Computed values

formula & case & theory & remark & nonlocal dispersion component of E_ads [eV] \\
\hline
GaEt3 adsorbed on fluorinated rutile SnO2(110), with 4.7 terminal F and 4.7 bridging F per nm² & coverage 0.78 per nm², intact & r2SCAN+rVV10 & the gap nearly closes, so it's sensitive to the cell and method; at best metastable, as a reacted form is lower in r2SCAN+rVV10 & -0.47 \\